Calculated properties

r2SCAN on HSE06 geometries predicts that C on N's site next to interstitial H in β-Si3N4 (space group P63/m) (charge -1, spin 1/2, on the N site with 3 Si at a mean 1.74 Å, about Cs symmetry, nucleus: Si with 4 N at 1.70 to 1.73 Å, 3.12 Å from the atom with the most spin) (remark: this charge is never the stable one) has a spin density integrated over the atom's Voronoi cell of 0.033 electrons.
PBE0-D3(BJ)//ωB97X-D3(BJ) predicts that the gas-phase dissociative ionization e⁻ + SnCl3(acac) → SnCl3 + acac⁺ (rearranged) + 2 e⁻ (acac: acetylacetonato) (remark: not checked against measurements) has a 0 K thermochemical threshold energy of 11.33 eV.
ωB97M-V/SMD//B3LYP-D4 predicts that the third transition state in the aqueous cleavage of the Si-O bond of Si(OH)3-OH by two HF (3 further explicit waters, etchant at 1 mol/L, its parts already together, associative path; at this point: Si-O breaks) has a WBI of the Si–O bond to the leaving group of 0.24, a charge of the central Si in Knizia's intrinsic atomic orbital scheme of 1.96 e and a net atomic charge of the leaving O from IAO population analysis of -0.74 e.
transition-state theory on HSE06-D3(BJ)//r2SCAN+rVV10 predicts that the reaction O-H* + Ru(EtCp)2 → O-Ru(EtCp)* + EtCpH (Ru(EtCp)2 = bis(ethylcyclopentadienyl)ruthenium) at a full inhibitor layer of acetic acid (bound by AcOH + OH* → C2H3O2* + H2O; 3.4 per nm²), less one molecule per cell, on a-WO3 with 4.1 OH/nm² (W native oxide model) (1.46 nm² cell, gas at 10 Pa) (remark: not checked against measurements; from a constrained structure, not a true saddle; its electronic state is in doubt; one patch of a glass that a learned potential made; the separated products may be too high; with estimated vibrations) has a log₁₀ of the net reaction rate per surface site (s⁻¹) at 150 °C, side reactions ignored of -10.8, a log₁₀ of the net reaction rate per surface site (s⁻¹) at 250 °C, side reactions ignored of -8.2 and a log₁₀ of the net reaction rate per surface site (s⁻¹) at 350 °C, side reactions ignored of -6.9.
PBEsol gives lanthanum- and cerium-doped Pca2_1 HfO2 with the two dopants on 12.5% and 6.25% of the cation sites respectively and 3.12% of the O sites vacant for charge compensation (stress-free, one quasi-random Hf26La4Ce2O62 cell, single domain, axis 1 the long one and 3 along the polarization as counted from fluorite) (remark: not checked against measurements; the polar phase is strongly distorted) a piezoelectric coefficient e33 of -0.67 C/m², a piezoelectric coefficient e31 of -0.65 C/m², a piezoelectric coefficient e32 of -0.73 C/m², a piezoelectric coefficient e15 of 0.17 C/m² and a piezoelectric coefficient e24 of 0.53 C/m².
HSE06 gives hydrogen interstitial close to the amorphous Al2O3/amorphous In3GaZn2O8 interface (0.5 Å into the amorphous In3GaZn2O8 from interface 1, bonded to 1 O at charge +1, bonded to 1 Ga + 1 Zn at charge -1) (remark: one site in one model) a net spin magnetic moment in charge state +1 of 0.00 μ_B, a d(H–O), shortest bond of the H atom, q = +1 of 0.988 angstrom and an intrinsic atomic orbital charge, H atom, q = +1 of 0.37 e.
TASK predicts that L21 InCu2Lu (remark: not checked against measurements) has an areal ballistic conductance for transport normal to the (001) plane of 0.521 ×10¹⁵ S/m², an areal ballistic conductance for transport normal to the (110) plane of 0.529 ×10¹⁵ S/m², an areal ballistic conductance for transport normal to the (111) plane of 0.566 ×10¹⁵ S/m² and an orientation-averaged ballistic conductance per unit area of 0.540 ×10¹⁵ S/m².
r2SCAN+rVV10 gives a 3-atom Ir cluster adsorbed on Si(111) whose top Si atoms each carry one CH3 (lowest heaped or upright form) a d_min(Ir-Ir) in the cluster of 2.35 angstrom, a nearest-neighbour distance to surface H of 1.81 angstrom, a q_B(cluster) of -0.05 e, a μ_spin(cluster), Hirshfeld of 3.0 μ_B and a cluster/support interaction energy with the isolated cluster kept at its adsorbed geometry (positive for attraction) of 1.54 eV.
binary-encounter-Bethe (BEB) theory on Hartree-Fock orbitals with an ωB97M-V threshold gives gaseous InMe2(vinyl) (name: dimethyl(vinyl)indium) (remark: not checked against measurements) an electron-impact ionisation rate coefficient for Maxwellian electrons at kT = 2 eV of 5.1e-16 m³/s, an electron-impact ionisation rate coefficient for Maxwellian electrons at kT = 3 eV of 3.7e-15 m³/s, an electron-impact ionisation rate coefficient for Maxwellian electrons at kT = 5 eV of 2.2e-14 m³/s and an electron-impact ionisation rate coefficient for Maxwellian electrons at kT = 10 eV of 1.1e-13 m³/s.
HSE06 on r2SCAN geometries gives an O atom (bonded to 1 In, 1 Ga and 1 Zn at 1.81 to 2.07 Å) in amorphous InGaZnO4 cooled from the melt at 270 K/ps (defect-free, quenched sample 6) (remark: such values missed their lab check; a learned potential made the glass) a C_Q (e²qQ/h) of ¹⁷O of 5.40 MHz.
a mean-field microkinetic model on optB88-vdW//rev-vdW-DF2 (worse than guessing on published processes) predicts that thermal ALD of Rh on Rh(211) from Rh(acetylacetonate)(CO)2, followed by Al(CH3)3 (doses: 10 Pa for 2 s then 100 Pa for 10 s, with 5 s purges, acac: acetylacetonate) (remark: this model missed its lab check; every site acts as a step edge in the model; the precursor already loosens a ligand as it lands; the model has no sink for the precursor's carbon, so any that stays limits growth; saturation is unsure, as dense layers rebuild the surface; no growth of Rh, with solid C favoured; that may be false, as this functional puts deposition too far uphill) has a net growth per cycle (GPC) of Rh at 100 °C of 0.00 atoms/nm², a net growth per cycle (GPC) of Rh at 200 °C of 0.00 atoms/nm² and a net growth per cycle (GPC) of Rh at 300 °C of 0.00 atoms/nm².
RPBE//r2SCAN+rVV10 gives the reaction HCl(g) → Cl(surface) + 1/2 H2(g) on initially clean W(110) after adsorption of 4.7 Cl atoms per nm² (0.85 nm² cell) (remark: r2SCAN+rVV10 missed its lab check) a mean differential reaction energy over the range from zero to this coverage of -1.41 eV.
LAK + defect scattering theory predicts that Rh on Au's site in Au (space group Fm-3m) has a Δρ_0/c in the dilute limit of 2.66 μΩ cm per at.%.
PBEsol on HSE06 geometries gives a nitrogen–gallium divacancy (V_N–V_Ga) in gallium(III) nitride (GaN) (charge +3, spin 3/2, about Cs symmetry, nucleus: Ga with 4 N at 1.93 to 1.94 Å, 1.94 Å from the atom with the most spin, mean of 2 alike, the lower in isotropic coupling's size of 2 such) (remark: a state with opposed spins is lower; the ground state is unsure) a spin density integrated over the atom's Voronoi cell of 0.002 electrons.
detailed balance with unit sticking on RPBE//rev-vdW-DF2 predicts that CH3CCH adsorbed on the Al/Ir termination of IrAl(110) (remark: the same calculation in rev-vdW-DF2 missed its lab check on binding energies) has a log10 k_des(200 °C) in s⁻¹ of -0.9, a log10 k_des(300 °C) in s⁻¹ of 2.3 and a log10 k_des(400 °C) in s⁻¹ of 4.5.
ωB97M-V/SMD//B3LYP-D4 gives the second transition state in the aqueous oxidation of the Si-Si bond of Si(SiH3)(OH)2-SiH3 (a cluster model of silicon) by HO2⁻ (3 further explicit waters, etchant at 1 mol/L, multistep oxidation; at this point: Si-O forms, Si-Si breaks, O-O breaks and 3 H transfers) a Wiberg index of the scissile Si–Si bond to the leaving group of 0.67, a charge of the central Si in Knizia's intrinsic atomic orbital scheme of 1.23 e and a net atomic charge of the leaving Si from IAO population analysis of 0.21 e.
r2SCAN+rVV10//rev-vdW-DF2 predicts that the reaction Ru(chd)(CO)3* → Ru(cyclo[CH2CHCHCHCHCH])(CO)3* + H* on Ru(0001) precovered with 5.0 O per nm² (1.59 nm² cell, chd: 1,3-cyclohexadiene) (remark: the same calculation in rev-vdW-DF2 missed its lab check on clean surfaces' barriers; the barrier may be too high, as the path starts above the reactants' lowest state) has an E_a from the adsorbed reactant of 1.29 eV and an E_a,app (from the gas-phase reactant) of -2.34 eV.
r2SCAN+rVV10 gives an unsupported (011) nanosheet comprising 8 cationic layers of orthorhombic Pca21-ZrO2 (polar axis c, 1×2 cell, with 1 × (O²⁻ added on the positive face and O²⁻ taken off on the negative face) per 76 Å² cell) (remark: not checked against measurements) a ⟨d_bond⟩ in cation layer 7 from the P+ face of 2.141 angstrom and a ⟨d_bond⟩ in cation layer 8 from the P+ face of 2.072 angstrom.
rev-vdW-DF2 gives CH3C(CH3)NH on Mo(110) an adsorption zero-point energy difference, adsorbed minus free state of -0.02 eV, a q_Bader(ads) of -0.85 e, a work function change upon adsorption at one adsorbate per 1.12 nm² of -0.53 eV and a highest adsorbate normal-mode frequency (harmonic approximation) of 3207 cm⁻¹.
a collision-limit estimate on PBE0-D3(BJ) gives the gas-phase reaction SnCl3I → SnCl2I + Cl (remark: not checked against measurements) a log10 of the upper limit to the high-pressure-limit rate constant (s⁻¹) at 200 °C of -19.3, a log10 of the upper limit to the high-pressure-limit rate constant (s⁻¹) at 300 °C of -12.9 and a log10 of the upper limit to the high-pressure-limit rate constant (s⁻¹) at 400 °C of -8.3.
LAK on r2SCAN geometries gives an In atom (bonded to 5 O; 3.76 Å from the defect) at an O vacancy (charge 0; the missing O was bonded to 1 In and 3 Zn; nearest metals In at 1.5 Å, Zn at 1.5 Å, Zn at 2.4 Å, Zn at 2.9 Å and In at 3.5 Å) in amorphous In-Ga-Zn oxide (In:Ga:Zn = 5:1:6) (remark: such values missed their lab check, which had only other elements; a learned potential made the glass; it may ionize in a larger cell) a C_Q (e²qQ/h) of ¹¹⁵In of 76 MHz.
one-shot HSE06 on r2SCAN+rVV10 orbitals and geometries gives a T-phase (P42/nmc) HfO2 (101) film with 6 layers of metal ions and vacuum on both sides (indexed on a 3.6 × 3.6 × 5.2 Å cell, bare, doped with 1 Al for Hf and 1 interstitial H per 45 Å² cell, dopants in the outermost cation layer) (remark: not checked against measurements; includes the doped film's leaving its phase; the k-mesh can miss a band edge) a depth of the valence band maximum below the vacuum level of the face near the dopants of 5.22 eV, an ionisation potential of the surface furthest from the dopants of 7.99 eV, an electron affinity (EA) at the face closest to the dopants of 1.31 eV, a χ (surface far from the dopants) of 4.08 eV and a calculated band gap (counting any surface states) of 3.91 eV.
PBE0-D3(BJ)/SMD//B3LYP-D4 predicts that the splitting of the Si–Si bond of the SiGe model cluster SiH(GeH3)2-SiH3 on reaction with the F⁻ anion under aqueous conditions (3 further explicit waters, etchant at 1 mol/L, associative path) (remark: this method missed its lab check; the vibrations don't confirm a saddle) has a ΔG‡(TS1) vs. separated reactants (Si–F formation, 25 °C) of 63.1 kJ mol⁻¹.
PBEsol predicts that TiNiGe (space group Pnma) (r2SCAN structure, axes b < a < c) has an average Fermi velocity of 2.17 ×10⁵ m/s.
r2SCAN gives magnesium at an interstitial site in Al7BN8 (space group Cm) (an ordered alloy) (remark: a lower state may be missing) a number of unpaired electrons (q = +2) of 0.0.
HSE06 + one-dimensional multiphonon theory predicts that interstitial B in zinc-blende SiGe (space group F-43m) (an ordered alloy, net spin 1 μB at charge 0 and 0 μB at charge -1, in a metastable form at charge -1) (remark: one charge is never the lowest (negative U); a lower electronic state was found; such values missed their lab check badly, and real capture can be far faster) has a direct NMP electron capture cross section, 300 K, charge state 0 of 1.9e-14 cm², a direct NMP electron capture cross section, 150 K, charge state 0 of 2.5e-14 cm², a direct NMP electron capture cross section, 450 K, charge state 0 of 1.5e-14 cm², a nonradiative electron capture coefficient at 300 K, direct multiphonon emission, for a center initially in charge state 0 of 3.9e-07 cm³/s and an E_a of the electron capture cross section around 300 K, defect initially in charge state 0 of -0.02 eV.
rev-vdW-DF2 gives NO* + * → N* + O* on Ir(111), with * a surface site (remark: this method missed its lab check) an E_a from the adsorbed reactant of 1.24 eV.
r2SCAN+rVV10 predicts that Au_4 on graphene (lowest form found, unreacted with the surface) (remark: this method missed its lab check) has a cluster binding energy per atom vs. separated adatoms on the surface (positive = bound) of 1.53 eV, an energy cost of splitting off one atom as an isolated adatom of 2.46 eV, a formation energy per atom relative to the bulk metal of 1.78 eV, an average energy per atom needed to remove all atoms of the cluster from the surface to vacuum as free atoms of 2.03 eV and an E_frag (2 + 2 atoms, fragments adsorbed) of 1.26 eV.
ωB97M-V/SMD//B3LYP-D4 predicts that the first intermediate for In-As bond breaking with aqueous HF2⁻ as the etching species (InAs represented by the In(OH)2(H2O)-AsH2 cluster) (3 further explicit waters, etchant at 1 mol/L, a path on which the metal first binds the new group; at this point: with the bond whole and a new group other than water on the metal) has a WBI of the In–As bond to the leaving group of 0.98, a charge of the central In in Knizia's intrinsic atomic orbital scheme of 1.33 e, a net atomic charge of the leaving As from IAO population analysis of -0.13 e and a WBI of the newly formed In–F bond of 0.40.
HSE06 gives interstitial chlorine in amorphous indium gallium zinc oxide (In:Ga:Zn = 1:1:2) (at a site where it rests at charge -1 as a chloride ion, with Cl bonded to Ga at 2.61 Å, In at 2.62 Å, In at 2.70 Å, Fermi level at the conduction band minimum, against ½Cl2) (remark: a learned potential made the glass; not checked against measurements; one site in one model) a formation energy in charge state -1 of -0.98 eV.
r2SCAN+rVV10//rev-vdW-DF2 predicts that CH3C(CH3)OH adsorbed on Cu(111) (remark: the same calculation in rev-vdW-DF2 missed its lab check) has a formation energy referenced to gas-phase CH4, H2O and H2 of 2.83 eV.
PBEsol gives the vacancy-iron pair (V_La–Fe_La) in hexagonal lanthanum(III) oxide (space group P-3m1) (in the lowest form on its migration path) (remark: a rival form or path lies close; the supercell may bias an open shell's anisotropy; not checked against measurements) a lowest principal value of the elastic dipole tensor for q = -3, E_F = E_VBM (positive = expansive) of -6.9 eV, an elastic dipole P_mid (intermediate eigenvalue, positive for outward expansion of the crystal), charge -3, E_F = VBM of -3.2 eV and a largest principal value of the elastic dipole tensor in charge state -3 with the Fermi level at the VBM (positive for lattice expansion) of 2.4 eV.